{"compound": "bare α-Al2O3(0001)", "system": "surface Al atom (bonded to 3 O, and to O of the adsorbate; 0.4 Å above the adsorbate-free surface's top heavy atom) beside reacted AlMe2(OiPr) (split into C4H10AlO (on Al and O) and CH3 (on Al)), coverage 0.73 per nm²", "method": "r2SCAN+rVV10", "remark": "other products may be lower", "shortest bond length Al-O [Å]": 1.72, "longest bond length Al-O [Å]": 1.79, "bond length Al-O (to the adsorbate) [Å]": 1.86}